Task: estimate the r2SCAN result for a F interstitial (F_i) in Zr3O in R-3c.
Answer: binding energy of one added F atom 3.54 eV, volume that one added F atom takes up 4.2 Å³ and change of the cell's net moment with one F atom added 0.00 μB